Formula & Case & Functional & Remark & Integrated s spin density within the atom's PAW sphere [electrons] & p-orbital spin population in the atom's PAW sphere [electrons] & Local d spin magnetization in the PAW sphere [electrons] \\
\hline
amorphous In-Zn oxide (In:Zn = 2:1) & In atom (neighbours O at 2.07, 2.13, 2.15, 2.18 and 2.22 Å; nearest metal In at 2.93 Å; 5.6 Å from the defect) at an O vacancy holding one H (charge 0; as H on metal; the missing O was bonded to 3 In; nearest metals In at 1.8 Å, In at 2.3 Å, In at 2.3 Å, Zn at 3.1 Å and In at 3.5 Å) & DFT (r2SCAN) & a learned potential made the glass; it may ionize in a larger cell; this form is never the stable one in HSE06 & 0.002 & 0.001 & 0.000 \\
InGaZnO$_{4}$ quenched into the amorphous state at 270 K ps⁻¹ & In atom (neighbours O at 2.11, 2.16, 2.21 and 2.23 Å; nearest metal Zn at 2.86 Å; 3.44 Å from the defect) with the most spin in its sphere at an O vacancy holding one H (charge 0; as H on metal; the missing O was bonded to 1 In and 2 Ga; nearest metals Ga at 1.7 Å, Ga at 1.7 Å, Zn at 2.9 Å, In at 3.4 Å and Zn at 3.5 Å) & LAK on r²SCAN geometries & a learned potential made the glass; this form is never the stable one in HSE06 & 0.129 & 0.078 & 0.006 \\